Computed values

We ran DFT-PBEsol on V substituting for Zr (6-fold site) in Zr3W3Al2C4 (P-3m1) (1 in 12) and found that its average DOS within approximately ±0.4 eV of the Fermi level is 0.382 states/eV per atom.

When TiV3B4 (Cm) is calculated with DFT-PBEsol (remark: doubtful: it relaxed to a cell whose proportions differ from the given one's by over 8%), the average DOS within approximately ±0.4 eV of the Fermi level is 0.343 states/eV per atom and the VB–TiB mixing energy (Cmcm endmembers as reference) is 1.340 meV per atom.

When Ca2Ir5B4 (Fmmm) is calculated with optB88-vdW, the average DOS within approximately ±0.4 eV of the Fermi level is 0.339 states/eV per atom.

We ran rev-vdW-DF2 on Y substituting for La (next to 1 Sn and 5 Te) in La5SnTe4 (I4/m) (1 in 15) and found that its average DOS within approximately ±0.4 eV of the Fermi level is 0.501 states/eV per atom.